DFT results

GGA-PBE predicts that monoclinic Cd2ZnNa6 [C2/m, #12] has a θD from the mean sound velocity of 166.3 K.

PET-OMat-S (machine-learned potential) predicts that hexagonal NiRu11 [P-6m2, #187] has a volume of 13.6 A^3/atom.

r²SCAN predicts that rhombohedral CoPdOSe [R3m, #160] (ε_[0001] = -1.5%, uniaxial) has a D(E) averaged from about 0.2 eV below to about 0.2 eV above EF of 0.388 states/eV per atom and a ⟨vF⟩ of 3.097 10⁵ m/s.

r²SCAN+rVV10 predicts that orthorhombic Al3B5N8 [Amm2, #38] (at 4 GPa) (remark: doubtful) has a mh* (harmonic average over directions) of 1.074 m_e.

GGA-PBE gives wurtzite AlSb a ρ_calc of 4.083 g cm⁻³, an average nearest-neighbour interatomic distance of 2.696 Å, an a-axis lattice constant of 4.395 Å, a unit cell dimension c of 7.232 Å and a mean distance d_avg of the 4 nearest atoms from the Al site of 2.698 Å. In experiments on AlSb (cubic, F-43m), the density is 4.26 g/cm³ (298 K).

LDA predicts that W2S3Se [P3m1] (+3% uniaxial strain along [11-20], other dimensions held) has an elastic strain energy of 11.44 meV atom⁻¹ and a tension-positive uniaxial stress of 6.619 GPa.

GGA-PBE predicts that a sheet of BiNbS2Se2 (+1.5% biaxial strain in its plane) has a CBM depth below vacuum of 5.21 eV.

PBE+D3(BJ) gives orthorhombic VMo3S8 [Pmm2, #25] (-0.5% (010) biaxial strain) a maximum first-shell V–neighbour separation r_max of 2.349 Å and a (010) out-of-plane strain of 0.168 %.